Calculations on Cl2 adsorbed at the bare (-111) face of monoclinic HfO2 (undissociated, 0.76 molecules/nm²) with rev-vdW-DF2//r²SCAN+rVV10 (remark: not checked against measurements; at best metastable, as a reacted form is lower in r2SCAN+rVV10) yield an energy of adsorption, negative when adsorption is favorable of -0.66 eV.
Calculations on the HCOOH/Rh(211) adsorption system with r²SCAN+rVV10//rev-vdW-DF2 (remark: the same calculation in rev-vdW-DF2 missed its lab check; the slab's lower magnetic state isn't used) yield an E_ad (negative = bound) of -1.19 eV and a reaction energy to form it from the gases H2O, CH4 and H2 of 1.06 eV.
With rev-vdW-DF2//r²SCAN+rVV10, we obtain for CoCp2 adsorbed on β-Si3N4(0001) with 6.0 OH and 6.0 NH per nm² (coverage 0.67 per nm², intact) (remark: not checked against measurements; the surface is metastable, as it has a lower form) an energy of adsorption, negative when adsorption is favorable of -0.50 eV.
Calculations on WOCl2 adsorbed on Si-terminated tetragonal WSi2(112) with rev-vdW-DF2 (remark: this method missed its lab check; some starts fell apart, so it may be short-lived) yield an E_ad (negative = bound) of -4.10 eV and an E_f (vs. W(s), HCl(g), H2O(g), H2(g)) of -2.57 eV.
With HSE06-D3//r²SCAN+rVV10, we obtain for SF4 on a Si(100)-(2×1) slab whose dimer atoms each carry one Cl (undissociated, 0.85 molecules/nm²) (remark: not checked against measurements; at best metastable, as a reacted form is lower in r2SCAN+rVV10) an energy of adsorption, negative when adsorption is favorable of -0.22 eV.
With HSE06-D3//r²SCAN+rVV10, we obtain for atomic N adsorbed on fluorinated β-Ga2O3(010), with 2.9 terminal F and 8.7 bridging F per nm² (coverage of 0.73 × 10¹⁴ cm⁻²) (remark: not checked against measurements; the surface is metastable, as it has a lower form; a bond of the surface opens) an energy of adsorption, negative when adsorption is favorable of -1.20 eV and an adsorption energy E_ads, with ½ E(N2) as the adsorbate reference of 3.70 eV.
With rev-vdW-DF2//r²SCAN+rVV10, we obtain for Ti(OMe)4 adsorbed on bare α-Al2O3(0001) (coverage 0.73 per nm², intact) (remark: not checked against measurements; counts from the monomer, though the vapour can be largely dimers) an energy of adsorption, negative when adsorption is favorable of -4.88 eV.
Calculations on HF adsorbed on Mo(110) precovered with 6.2 O per nm² (1.12 nm² cell) with r²SCAN+rVV10//rev-vdW-DF2 (remark: the same calculation in rev-vdW-DF2 missed its lab check on clean surfaces) yield an E_ad (negative = bound) of -0.56 eV and an adsorption energy difference from the bare surface (positive if weaker) of -0.16 eV.
Calculations on acetone adsorbed on amorphous SiO2 with 4.1 OH per nm² (coverage 0.69 per nm², intact) with RPBE-D3//r²SCAN+rVV10 (remark: the same calculation in r2SCAN+rVV10 missed its lab check; one small patch, and a learned potential made the glass; the surface is metastable, as it has a lower form; at best metastable, as a reacted form is lower in r2SCAN+rVV10) yield an energy of adsorption, negative when adsorption is favorable of -1.11 eV.
With optB88-vdW//rev-vdW-DF2, we obtain for Si2H6 adsorbed on Ru(0001) precovered with 1.9 acac per nm² (1.59 nm² cell, acac: acetylacetonate) (remark: the same calculation in rev-vdW-DF2 missed its lab check on clean surfaces; an adsorbate has partly split; it may split as it lands) an E_ad (negative = bound) of -4.31 eV.
Calculations on Pt(MeCp)Me3 adsorbed on Ge(100)-(2×1), with one H on each dimer atom (undissociated, 0.78 molecules/nm²) with RPBE-D3//r²SCAN+rVV10 (remark: not checked against measurements) yield an energy of adsorption, negative when adsorption is favorable of -0.53 eV.
With RPBE-D3//r²SCAN+rVV10, we obtain for TiCl4 adsorbed on hydroxylated MgO(111), with 13.1 bridging OH per nm² (undissociated, 1.09 molecules/nm²) (remark: not checked against measurements; a bond of the surface opens) an energy of adsorption, negative when adsorption is favorable of -1.98 eV.
With r²SCAN+rVV10//rev-vdW-DF2, we obtain for chd adsorbed on Al-terminated RuAl(100) precovered with 9.3 Al per nm² (1.07 nm² cell, chd: 1,3-cyclohexadiene) (remark: the same calculation in rev-vdW-DF2 missed its lab check on clean surfaces) an E_ad (negative = bound) of -1.70 eV and an adsorption energy difference from the bare surface (positive if weaker) of -0.01 eV.
With r²SCAN+rVV10, we obtain for MgCp2 adsorbed on TiN(111), with a full layer of O in the places of the next N (undissociated, 1.08 molecules/nm²) (remark: not checked against measurements; an idealized termination) an energy of adsorption, negative when adsorption is favorable of -0.55 eV.
With RPBE, we obtain for Cu(111) with adsorbed CH3Cl and no other surface species or termination layer (undissociated, 1.14 molecules/nm²) (remark: the same calculation in r2SCAN+rVV10 missed its lab check) an energy of adsorption, negative when adsorption is favorable of -0.02 eV.
Calculations on NH3 on GaN(0001) with Cl:top-Ga = 3:4 (undissociated, 0.95 molecules/nm²) with r²SCAN+rVV10 (remark: not checked against measurements; distant slab atoms move, so it may depend on the cell's size; the slab has an unscreened polarization field; at best metastable, as a reacted form is lower in r2SCAN+rVV10) yield an energy of adsorption, negative when adsorption is favorable of -1.41 eV.